ordered Sr0.75Ca0.25Mg2 (P3m1) by GGA-PBE (remark: doubtful: it includes the strain energy of another functional's geometry) -> mixing energy relative to SrMg2 and CaMg2 in the P63/mmc structure 2.971 meV/atom